{"compound": "K1 O3 Ta1", "space_group": "Pm-3m, no. 221", "system": "optimized from Pm-3m input geometry", "method": "HSE06", "lattice parameter along the a axis [Å]": 3.988, "density [g/cc]": 7.020, "⟨dNN⟩ [Å]": 2.159, "minimum Ta–neighbor distance d_min [Å]": 1.994, "observed": "a = 3.989 Å (perovskite), density = 7.015 g/cm³ (cubic, single crystal)"}
{"compound": "Al2 W1 Zn1", "space_group": "I4/mmm, no. 139", "method": "r2SCAN", "lattice parameter along the a axis [Å]": 3.765, "lattice constant c [Å]": 8.233, "density [g/cc]": 8.629, "⟨dNN⟩ [Å]": 2.662, "minimum W–neighbor distance d_min [Å]": 2.662}